First-principles data

A-lanthana, In_La
functional: HSE06
remark: this charge state isn't settled
d_NN(In–O) at q = +3: 2.18 Å
indium displacement from the lattice site in the +3 charge state: 0.52 Å

rhombohedral LAO, In_Al
functional: r2SCAN
d_NN(In–O) at q = +1: 2.05 Å
indium displacement from the lattice site in the +1 charge state: 0.02 Å
d_NN(In–O) at q = 0: 2.06 Å
indium displacement from the lattice site in the 0 charge state: 0.00 Å